First-principles data

Task: estimate the PBEsol result for Au1 B2 Li1 Si2 in P-3m1, #164.
Answer: calculated band-gap energy 0.00 eV